Computed values

DFT (r2SCAN) run on YCu2P2 (P-3m1) finished: volume = 16.8 Å³ per atom